[ωB97M-V/SMD//B3LYP-D4] aqueous cleavage of the Si-Si bond of SiH(OSiH3)2-SiH3 (a cluster model of silicon's native oxide) by acid hydrolysis with H3O⁺, 3 more waters included explicitly, 1 mol dm⁻³ etchant, proceeds directly with no adduct (remark: this method missed its lab check; probably too high, as the hydronium must stay beside the bond): ΔG‡ at 25 °C (maximum rise in G from the reactants or any prior minimum) = 158.8 kJ mol⁻¹, log10(k_Eyring/s⁻¹) per bond at 25 °C with 1 mol/L etchant = -15.0, log_10 of the per-bond second-order Eyring rate constant (M⁻¹ s⁻¹) at 25 °C in the dilute limit = -15.0
[PBEsol] α-cristobalite SiO2(101) with 4.9 single silanols per nm², band of the O-H stretch of hydrogen-bonded OH bonded to Si (one mode per cell) at the reacting site after the step O-Mo(NMe2)3* → O-MoH(NMe2)2* + MeN=CH2 (earlier: Mo(NMe2)4 binds at O-H and loses NMe2 as HNMe2), 1.6 nm² cell (remark: such values missed their lab check in r2SCAN+rVV10; the product may have lower forms): vibrational frequency in the harmonic approximation = 3251 cm-1
[r2SCAN+rVV10//rev-vdW-DF2] the reaction AlHCl* → AlH* + Cl* on Al-terminated NiAl(100) (remark: the same calculation in rev-vdW-DF2 missed its lab check; an earlier saddle may be higher): Ea from the adsorbed reactant = 0.35 eV
[HSE06] h-BN, B–Mg defect pair (BN–MgB), at the measured lattice, charge +2, spin 1/2, about Cs symmetry, nucleus: N with 3 B at 1.45 to 1.49 Å, 3.11 Å from the atom with the most spin, mean of 2 alike: ¹⁴N principal hyperfine coupling constant (smallest in magnitude) = -0.32 MHz, intermediate-magnitude principal value of the ¹⁴N hyperfine tensor = -0.56 MHz, ¹⁴N hyperfine A-tensor eigenvalue with the largest absolute value = 3.79 MHz, part of the ¹⁴N hyperfine constant a_iso due to core-electron spin polarization = -1.30 MHz
[r2SCAN+rVV10] clean Ge(001)-2×1, reaction NH3(g) → NH2* + H* (dissociative adsorption; NH2 goes to the Ge atom and H to the Sn atom) at the two atoms of one dimer (bare Ge and bare Sn), 2.56 nm² cell: N-Ge internuclear distance across the new bond in the optimized product structure = 1.85 Å, H-Sn internuclear distance across the new bond in the optimized product structure = 1.72 Å
[r2SCAN on r2SCAN+rVV10 geometries] HfSiO4 glass, reaction Hf-O + H2S → Hf-SH + H-O of one molecule with one Hf-O bond, for a single typical 2.07 Å bond, target Hf 6-fold coordinated by O, leaving O attached to 1 Si and 2 Hf at 100° and 141° to the bond (remark: the same calculation in r2SCAN+rVV10 missed its lab check on reaction energies; a learned potential made the glass; other bonds change too; the search is unsure in glasses with a metal; the attacked bond doesn't fully break): energy of the product minus that of the free molecule plus the empty glass = 1.21 eV
[r2SCAN+rVV10] parallel bilayer of CdI2-type ZnBr2 on ZrS2 with its upper layer shifted 7/12 of the cell's long diagonal from AbC CaB stacking, ABC notation read from the bottom, anion planes capitalized, common strained lattice, AbC AbC reached at 1/3 (remark: not checked against measurements): E_rel (reference: AbC AbC stacking) = 13.87 meV per unit cell, vdW gap d_vdW (atomic plane to atomic plane) = 3.258 Å, ΔV (top vacuum − bottom vacuum) = 65.9 mV
[r²SCAN] amorphous In-Ga oxide (In:Ga = 3:1), In atom (bonded to 5 O; 2.86 Å from the defect) at interstitial H (charge +1; as a hydroxyl; nearest metals In at 2.6 Å, Ga at 2.6 Å, Ga at 2.7 Å, In at 2.9 Å and In at 2.9 Å) (remark: not checked against measurements; a learned potential made the glass; without the cell's charged background, about 0.2 eV higher per unit of positive charge; with the core hole its sign may differ): initial-state In 1s binding energy relative to the average for indium in the defect-free film = 0.41 eV, initial-state In 1s core-level binding energy shift relative to the same atom in the defect-free structure = 0.17 eV
[HSE06-D3(BJ) on r2SCAN+rVV10 geometries] an antiparallel bilayer of boron phosphide midway between Ab Ba and Ab Cb stacking, sites lettered from the bottom, anions in capitals (remark: not checked against measurements; sensitive to the layer spacing, which this method didn't relax): energy relative to Ab Ba stacking = -22.02 meV per unit cell
[rev-vdW-DF2] bare Ge(100), with buckled dimers (p(2×2)), band of the symmetric N-C stretch of CH3 bonded to N (the higher in wavenumber of 2 such; 3 modes per cell) at the reacting site after the step Hf(NMe2)4 → Hf(NMe2)3* + NMe2*, 1.3 nm² cell (remark: the product may have lower forms): intensity-weighted mean harmonic frequency = 931 cm-1
[PBEsol on HSE06 geometries] monoclinic ZrO2, N–Ta defect pair (NO–TaZr), charge -1, spin 1/2, on the O site with 4 Zr at a mean 2.21 Å, about C1 symmetry, nucleus: Zr with 6 O at 2.07 to 2.32 Å and 1 N at 2.19 Å, 3.26 Å from the atom with the most spin (remark: not checked against measurements): ⁹¹Zr quadrupole coupling constant CQ = 25.7 MHz
[r2SCAN with half a core hole] amorphous In-Ga-Zn oxide (In:Ga:Zn = 3:1:1), mean spectrum of 64 random O atoms, defect-free, 1 eV broadening, energy scale calibrated to ZnO's measured peak (remark: not checked against measurements; a learned potential made the glass): maximum cross-section σ_max of the 1st of 2 O K-edge absorption peaks = 0.93 Mb, σ_peak (O K-edge, 2nd of 2 peaks) = 0.90 Mb
[r²SCAN] (V_O + F) near the interface of amorphous SiO2 with overlying orthorhombic Hf0.5Zr0.5O2(100), d_int = 1.9 Å (in a-SiO2, from interface #1) (remark: one site in one model; the defect moves or rebonds away from this site; a nearby site is lower; a lower state of another sort isn't counted; not checked against measurements): binding energy (positive if bound) relative to a free F atom (Fermi level at the VBM of orthorhombic Hf0.5Zr0.5O2) = 4.13 eV
[r2SCAN+rVV10] HfAl2O5 glass, reaction Al-O + HCl → Al-Cl + H-O of one molecule with one Al-O bond, single typical site, bond length 1.8 Å, target Al coordination: 5 O, leaving O coordination: 2 Al and 1 Hf, angles to the bond at O: 101°, 103° (remark: a learned potential made the glass; other bonds change too; the molecule falls apart with no barrier; the attacked bond doesn't fully break; includes a lasting rearrangement of the glass): change in zero-point energy on reaction (from the free molecule and the empty glass) = 0.18 eV
[r2SCAN+rVV10] hydrogenated amorphous silicon carbonitride (a-SiCN:H, 21 at.% H, Si46N32C26H28 cell), reaction Si-N + HCl → Si-Cl + H-N of one molecule with one Si-N bond, at one 1.73 Å bond picked as typical, with the attacked Si bonded to 2 N and 2 C, and the leaving N to 3 Si at angles of 121° and 122° to the bond, in the product (remark: the glass is a bond-switching model; the attacked bond doesn't fully break): d(Si–N) between the attacked and leaving atoms = 1.85 Å, d(Si–Cl) between the attacked atom and the Cl from the molecule = 2.69 Å, interatomic distance between the reacting molecule's Cl and the migrating H = 2.64 Å, N(leaving)–H(transferred) distance = 1.04 Å
[DD-PBE0 on r2SCAN geometries] added Co atom in a-AlN, net charge 0, mean of per-cell minimum-energy sites (remark: not checked against measurements; a learned potential made the glass): solution energy relative to an isolated Co atom = -2.01 eV
[r²SCAN] rhombohedral LaAlO3 in R-3c, N on O's site next to Si on Al's site, in its lowest form at each charge (remark: rough, as the host's stress is far from linear; the supercell may bias an open shell's anisotropy; not checked against measurements): dΔE_f/dε for (001) in-plane biaxial strain (positive in tension), q = +1, εF = 0 at the VBM = 55 meV/%, strain derivative of the defect formation energy for uniaxial stress along [100] (tensile strain positive), charge state +1, EF at the VBM, minimum over defect orientations = -29 meV/%, max. dE_f/dε over orientations (uniaxial stress ∥ [100], tensile ε > 0, q = +1, EF = E_VBM) = 43 meV/%
[RPBE//rev-vdW-DF2] reaction Rh(EtCp)(cod)* → Rh(cod)* + (EtCp)* on Rh(211) precovered with 1.1 (EtCp) per nm², 1.78 nm² cell, cod: 1,5-cyclooctadiene: apparent activation energy relative to the gas-phase reactant = 1.50 eV
[rev-vdW-DF2] SiH3SiHSiH3 adsorbed on Ru/Si-terminated CsCl-type RuSi(110) precovered with 2.1 tmm per nm², 0.97 nm² cell, tmm: trimethylenemethane (remark: the surface itself rearranges; a bond is so stretched that an adsorbate may be little more than its pieces; the layer rearranges into a higher form than its reference, and a lower one may exist): shortest adsorbate-surface Si-Si bond length = 2.45 Å, d(Si_ads–Ru_surf), shortest = 2.38 Å, d(H_ads–Ru_surf), shortest = 1.66 Å, length of the longest Si-H bond within the adsorbed species = 1.89 Å, silicon–silicon bond length in the adsorbate = 2.46 Å
[r2SCAN on HSE06 geometries] C-type Y2O3, Ge–Zr defect pair (GeY–ZrY), charge +1, spin 1/2, on the Y site with 6 O at a mean 2.28 Å and the Y site with 6 O at a mean 2.28 Å, about C1 symmetry, nucleus: O with 1 Ge at 1.85 Å and 3 Y at 2.34 to 2.52 Å, 1.85 Å from the atom with the most spin (remark: this charge is never the stable one; in a test radical the isotropic part was over 25% off the all-electron value): isotropic hyperfine parameter a for ¹⁷O = -50.6 MHz, electron–nuclear dipolar coupling constant T for ¹⁷O (A∥ = A_iso + 2T) = -13.0 MHz
[rev-vdW-DF2] reaction Ir(EtCp)(chd)* → Ir(EtCp)* + chd* on Ir(211) precovered with 1.6 (EtCp) per nm², 1.82 nm² cell, chd: 1,3-cyclohexadiene (remark: this method missed its lab check on clean surfaces' barriers; an adsorbate's ring lies on the surface, and has nearly left its metal): Ea from the adsorbed reactant = 0.82 eV
[PBE0-D3(BJ)/SMD//B3LYP-D4 with no outer waters] equilibrium [Ce(C2O4)2(H2O)4]⁻ + C2O4²⁻ ⇌ [Ce(C2O4)3(H2O)2]³⁻ + 2 H2O in aqueous solution, ligand, in any protonation state: oxalate (remark: the same calculation in ωB97M-V/SMD missed its lab check; the method's mean absolute error on like measurements is 10.0 log units): log10 of the stability constant at 25 °C = 7.7
[PBEsol ΔSCF on r2SCAN+rVV10 geometries] clean C54-TiSi2(001) slab, O atom (bonded to Mo, and to Ti of the surface) of intact adsorbed MoOCl4, θ = 0.64 nm⁻² (remark: its lab check passed, but had no case like this; the thin slab distorts; the surface is metastable, as it has a lower form; partly dissociated, with a bond stretched by over 18%; at best metastable, as a reacted form is lower): O 1s BE (vs. EF, one-point calibration to experiment) = 529.60 eV
[a mean-field microkinetic model on optB88-vdW//rev-vdW-DF2 (worse than guessing on published processes)] thermal ALD of Ni on Ni(111) from Ni(acac)2, then H2O2, doses: 10 Pa for 2 s then 100 Pa for 10 s, with 5 s purges, acac: acetylacetonate (remark: this model missed its lab check; the model has no sink for the precursor's carbon, so any that stays limits growth): low-temperature edge of the ALD window for temperatures scanned from 50 to 400 °C = 200 °C
[DD-PBE0 on HSE06 geometries] 4H-SiC, Rh interstitial (Rh_i), 4H polytype, charge 0, spin 1/2, about C1 symmetry, nucleus: Rh with 4 C at 1.96 to 2.21 Å and 6 Si at 2.14 to 2.57 Å, part of the defect, 1.96 Å from the atom with the most spin (remark: transition-metal guests' couplings missed their lab check; the orbital term is left out, and may be large): isotropic hyperfine constant a_iso of rhodium-103 = 19.5 MHz, anisotropic ¹⁰³Rh hyperfine constant b (A∥ = a + 2b) = 9.42 MHz
[DD-RSH-CAM] Si2CN4 in Aea2, Zr on C's site (remark: this charge state isn't settled): shortest Zr–N bond length, q = +3 = 1.97 Å, Zr off-site displacement, q = +3 = 2.03 Å, shortest Zr–N bond length, q = +2 = 1.80 Å, Zr off-site displacement, q = +2 = 1.86 Å, shortest Zr–N bond length, q = +1 = 1.81 Å, Zr off-site displacement, q = +1 = 1.55 Å
[rev-vdW-DF2] hydroxyl-terminated monoclinic HfO2(-111) with 2.3 terminal and 2.3 bridged OH per nm², band of the antisymmetric Hf-O stretch of O bonded to four Hf (one mode per cell) at the reacting site before the step (O)2HfCl2* + H2O → (O)2HfCl(OH)* + HCl (earlier: HfCl4 binds at O-H and loses Cl as HCl, then the grafted group loses Cl as HCl to another O-H), lateral cell size 1.3 nm² (remark: not checked against measurements; less sure, as it couples to atoms that were held): IR intensity per cell with the field normal to the surface = 12 km/mol
[rev-vdW-DF2//r2SCAN+rVV10] H-saturated Si(110) (one H bonded to each top Si atom) after 9.6 H per nm² has been adsorbed, reaction 1/2 H2(g) → H(surface), lateral cell area of 1.25 nm² (remark: r2SCAN+rVV10 missed its lab check on metals; a rebuilt layer, which a real surface needn't reach): avg. reaction energy, zero to current coverage = 0.06 eV, ΔEr averaged over the coverage interval starting at 6.4 nm⁻² and ending at this coverage = 0.04 eV
[HSE06 on r2SCAN geometries] amorphous In-Zn-O with In:Zn = 5:1, O atom (bonded to 3 In; 3.75 Å from the defect) at an O vacancy (charge 0; the missing O was bonded to 2 In and 2 Zn; nearest metals In at 1.6 Å, Zn at 1.9 Å, In at 2.2 Å, Zn at 2.7 Å and In at 3.8 Å) (remark: such values missed their lab check; a learned potential made the glass; it may ionize in a larger cell): ¹⁷O C_Q = 3.22 MHz
[RPBE on rescaled r2SCAN geometries] MoN in Pnma, Br diffusing interstitially, resting state: Br_N + kicked-out N (remark: not checked against measurements; the small cell strains the interstitial, raising its energy; the small cell strains the saddle, raising its energy; one hop wasn't confirmed by a DFT saddle, so a barrier may be higher; a lower path may have been missed): 3D migration energy barrier Em without zero-point correction = 4.62 eV, migration energy Em for three-dimensional diffusion including r2SCAN ZPE = 4.61 eV
[rev-vdW-DF2] CH3C(CH)CH2* on Al/Cu-terminated θ-CuAl2(101): net charge of the adsorbed species by Bader analysis = -1.34 e, ΔΦ upon adsorption (1 adsorbate per 1.41 nm²) = -0.28 eV, harmonic ν_max of the adsorbate = 3023 cm-1
[r²SCAN] amorphous In-Ga-Zn oxide (In:Ga:Zn = 5:1:3), In atom (with a share of the trapped electrons; neighbours O at 2.16, 2.33, 2.41 and 2.51 Å; nearest metal In at 2.86 Å; 2.0 Å from the defect) at an O vacancy holding one H (charge -1; as H on metal; the missing O was bonded to 3 In and 1 Zn; nearest metals In at 2.0 Å, In at 2.0 Å, Zn at 2.3 Å, In at 2.5 Å and In at 3.7 Å) (remark: such values missed their lab check, which had only other elements; a learned potential made the glass; it may ionize in a larger cell; metals trap two of the electrons, and in HSE06 such forms are almost never as stable as charge +1): C_Q(¹¹⁵In) = -320 MHz, EFG asymmetry parameter η = 0.57